Calculated properties

crystal	space group	case	theory	remark	result
Hg2MoO3(SeO3)	Pbcm	-	r2SCAN	-	calculated density 7.07 g cm⁻³; decomposition energy (negative if stable) -4 meV atom⁻¹; crystal binding energy relative to isolated atoms 3.82 eV/atom
PrNi₂Sb₂	P4/nmm	-	r2SCAN	4f moments left out	net magnetic moment μ 0.00 μ_B/atom
Ti₄GaN₂	Cmcm	(130)-oriented surface	the study of adsorption in HSE06 (starting from r²SCAN's structures)	-	DFT-HSE06 adsorption energy of atomic chlorine -2.593 eV
HoSeBr	Pmmn	-	the free ion's multiplets	-	effective magnetic moment of the free f ion at 300 K 10.5 μ_B
AlIr₂O₆	P4₂/mnm	(110)-oriented surface	r2SCAN	-	specific surface energy 1.74 J m-2
UHf₃N₄	R3̄m	-	r2SCAN	-	calculated density 13.98 g cm⁻³; decomposition energy (negative if stable) 12 meV atom⁻¹; crystal binding energy relative to isolated atoms 7.31 eV/atom; DOS at EF 0.38 per eV per atom
ordered Mg₀.₂₅Cd₀.₇₅Te	Amm2	-	r²SCAN+rVV10	-	calculated density 5.28 g cm⁻³; decomposition energy (negative if stable) 2 meV atom⁻¹; crystal binding energy relative to isolated atoms 2.62 eV/atom
In₂GeTe₄	I4̄	-	derived from a search for surface states (r²SCAN+rVV10)	the crystal distorts in a learned potential	semi-local surface gap normalised to the bulk value, Eg,surf/Eg,bulk 0.00 %
PtIn₂	Fm3̄m	(331)-oriented surface	r²SCAN+rVV10	-	specific surface energy 1.20 J m-2
ScTiP	Pnma	(102)-oriented surface	r2SCAN	-	specific surface energy 1.73 J m-2
La5Bi4Se	Immm	-	r²SCAN+rVV10	-	average volume per atom 34.7 Å^3/atom
KSmO₂	R3̄m	-	r2SCAN	-	average volume per atom 17.1 Å^3/atom
Hf₂CBi	P6₃/mmc	-	r²SCAN, with faces that a learned potential relaxed and DFT didn't	-	formation energy of a 5 nm nanoparticle from MLIP-relaxed slabs (no DFT relaxation) -0.443 eV/atom
La5Pb3	P63/mcm	-	r2SCAN	-	theoretical VBM–CBM gap 0.00 eV
Ni₆SiB₂	Immm	-	PBEsol	-	calculated density 7.97 g cm⁻³; decomposition energy (negative if stable) 28 meV atom⁻¹; DOS at EF 0.57 per eV per atom
U(C₂O₄)₂·2H₂O	C2/c	-	r²SCAN+rVV10	-	shear modulus G 16 GPa; Young's modulus (Y) 41 GPa